DFT results

| Formula | Symmetry | Theory | Remark | E_mix (ref. WPt6Ni and WCu6Ni, both P4/mmm) [meV per atom] |
|---|---|---|---|---|
| W2Cu3Pt9Ni2 | Fmm2, No. 42 | DFT-r2SCAN | doubtful: it includes the strain energy of another functional's geometry | -55.19 |